According to DD-RSH-CAM, a H substitutional on O in B4 zinc oxide has a shortest H–Zn bond length, q = +1 of 2.05 angstrom and a Δr(H) from the lattice site, q = +1 of 0.02 angstrom.